We ran r²SCAN on monoclinic Ca$_2$AlVO$_6$ in Cc and found that its volume is 10.4 Å³/atom.
When CuCoF3 in P21/m is calculated with r²SCAN+U, the volume is 12.3 Å³/atom.
We ran r²SCAN+U on Ti2GeO3 in Pmc21 and found that its volume is 13.2 Å³/atom.
We ran r²SCAN on tetragonal CaBeO$_2$ in I$\bar{4}$2d and found that its volume is 10.1 Å³/atom.